* Fe$_{3}$Ge [Pm-3m, no. 221], Sn-for-Fe substitution, doped with 8.33% tin: GGA-PBEsol mean dopant-site bond length (CN = 12) 2.657 angstrom, ΔV$_{atom}$/V$_{atom}$ 3.042 %
* AgCsCl$_{3}$ [I4/mmm, no. 139], K-for-Cs substitution, substituted fraction x = 1/6: r²SCAN (remark: doubtful: the cell, or its vacuum, may be too small for this result) mean dopant-site bond length (CN = 12) 3.606 angstrom
* FrTlCl3 [R-3], Rb substituting for Fr, 1 in 6: GGA-PBEsol (remark: doubtful: the result may have an error that comes from the set-up or the analysis) mean dopant-site bond length (CN = 12) 3.894 angstrom
* Ag$_{3}$Pt [Pm-3m, no. 221], Sb-for-Ag substitution, substituted fraction x = 1/24: r²SCAN mean dopant-site bond length (CN = 12) 2.892 angstrom, ΔV$_{atom}$/V$_{atom}$ 0.779 %
* PtYCa$_{2}$Sr [P2/m, no. 10], W-for-Sr substitution, substituted fraction x = 1/6: GGA-PBEsol mean dopant-site bond length (CN = 12) 3.529 angstrom, ΔV$_{atom}$/V$_{atom}$ -7.231 %
* Pt3Al [P4/mbm], Na substituting for Pt (site 3 of 3), 4.17% Na: r²SCAN (remark: doubtful: the cells may differ in a second way, such as a distortion that only some of them made, so their differences needn't come from the stated change) mean dopant-site bond length (CN = 12) 2.823 angstrom
* NiAg8In5 [Amm2], Zn substituting for In (site 2 of 5), 10% Zn: r²SCAN mean dopant-site bond length (CN = 12) 2.879 angstrom, ΔV$_{atom}$/V$_{atom}$ -1.683 %
* InAgAu [I4mm, no. 107], Mg-for-In substitution, doped with 11.1% magnesium: GGA-PBEsol (remark: doubtful: the cells may differ in a second way, such as a distortion that only some of them made, so their differences needn't come from the stated change) mean dopant-site bond length (CN = 12) 2.987 angstrom
* tausonite (TiSrO$_{3}$), Er-for-Sr substitution, substituted fraction x = 1/8: GGA-PBEsol (remark: doubtful: the cell's symmetry or starting geometry may have kept it from a lower structure) mean dopant-site bond length (CN = 12) 2.696 angstrom, ΔV$_{atom}$/V$_{atom}$ -0.509 %
* L12 Co$_{3}$Ti [Pm-3m, no. 221], Ge-for-Co substitution, substituted fraction x = 1/24: GGA-PBEsol (remark: doubtful: the cells may be in different spin or electronic states, so their differences needn't come from the stated change) mean dopant-site bond length (CN = 12) 2.548 angstrom, ΔV$_{atom}$/V$_{atom}$ -0.563 %
* SnRuLa$_{4}$ [C2/c, no. 15], Ca-for-La substitution (next to 8 La, 2 Ru and 2 Sn), substituted fraction x = 1/16: r²SCAN mean dopant-site bond length (CN = 12) 3.629 angstrom
* Rh$_{3}$W [P6$_{3}$/mmc, no. 194], Sr-for-Rh substitution, doped with 16.7% strontium: r²SCAN mean dopant-site bond length (CN = 12) 2.992 angstrom, ΔV$_{atom}$/V$_{atom}$ 17.13 %